## scandium thiophosphate (ScPS4), free-standing 2D crystal
N12-SX results
EA: 4.04 eV

## Ba4SbBr5(010) surface (C2/m, No. 12), 4.9 Å film
DFT (r2SCAN) results
EA: 2.30 eV

## LuBiO4(010) surface (C2/c, No. 15), 16.4 Å film
DFT (r2SCAN) results
EA: 6.31 eV

## Ag2PdF4, thin (010)-oriented layer, about 9 Å thick (on the ordered crystal's own axes), with Cl for the outermost F
BLYP results
EA: 4.45 eV

## YAgS2(001) surface (C2/m, No. 12), 12.2 Å film
r2SCAN+D3(BJ)-ATM+SOC results
EA: 4.27 eV

## MgCd2STe2(010) surface (Cm, No. 8), 6.6 Å film
DFT-PBEsol results
EA: 3.69 eV

## Bi2Se2Te (R3m, No. 160), free-standing 2D crystal, 1 layer
PBEsol+D3 results
remark: doubtful
EA: 4.60 eV

## Sr2AgO2Br(11-20) surface (R-3m, No. 166), 8.0 Å film
WC results
EA: 1.33 eV

## bialkali antimonide CsK2Sb(110) surface, 12.1 Å film
DFT (r2SCAN) results
EA: 1.80 eV
lab value: CsK2Sb (Fm-3m): electron affinity 1.1 eV

## HfSn4SSe9, free-standing 2D crystal
r2SCAN+rVV10 results
remark: doubtful
EA: 5.55 eV

## SnSSe (P63mc, No. 186), free-standing 2D crystal, 4 layers
PBE0@PBE results
remark: doubtful
EA: 5.67 eV

## CuI2Br(001) surface (P21/m, No. 11), 10.3 Å film
hybrid DFT (HSE06) results
EA: 5.50 eV

## ordered InP0.8As0.2(100) surface (I-4, No. 82), 18.7 Å film
hybrid DFT (HSE06) results
EA: 3.40 eV

## SrAu2SnSe4 (I222), (010) surface, 15.8 Å film
DFT (r2SCAN) results
EA: 4.15 eV

## LaTl5Te4(010) surface (C2/m, No. 12), 9.2 Å film
N12 results
EA: 2.99 eV

## germanium monophosphide (GeP) (R3m, No. 160), free-standing 2D crystal, 1 layer
rVV10 results
EA: 4.62 eV

## AgZnGaS3(010) surface (Cm, No. 8), 9.5 Å film
DFT (r2SCAN) results
EA: 3.87 eV

## MgCu2SiS4(100) surface (I-42m, No. 121), 13.4 Å film
hybrid DFT (HSE06) results
EA: 4.24 eV

## Li2SnO3 (Cmc21), (100) surface, 15.1 Å film
DFT-PBEsol results
EA: 3.96 eV

## SnZnSSe, sheet
DFT-PBEsol results
remark: doubtful
EA: 3.91 eV

## K2NaI3 (Immm), (100) surface, 7.2 Å film
hybrid DFT (HSE06) results
EA: 1.90 eV

## ordered MgS0.5Se0.5(110) surface (I-42d, No. 122), 6.1 Å film
GAM results
EA: 3.18 eV

## ordered CdS0.6Te0.4(100) surface (Imm2, No. 44), 8.6 Å film
r2SCAN+D3(BJ)-ATM results
EA: 3.94 eV

## LiAlP2S6 (C2/c, No. 15), free-standing 2D crystal, 1 layer
HSE06+D3 results
EA: 3.19 eV